Simulation summary

BaGeP (P6̄m2, No. 187) / PET-MAD-S 1.6 (machine-learned potential) / K0: 48 GPa